Calculated properties

compound & symmetry & method & average volume per atom [Å3/atom] \\
\hline
Ni₃Pd & P6̄m2 & EAM (force field) & 12 \\
Cd₃HgTe₄ & Pm & PBE+D4 & 35 \\